First-principles data

When sigma-5 (210)[001] symmetric tilt grain boundary in fcc Cu with F impurity (A = 0.86 nm² per solute) is calculated with GGA-PBEsol (remark: the same calculation in r2SCAN missed its lab check), the segregation energy from a substitutional site in bulk Cu (negative if bound) (most stable site) is -1.06 eV.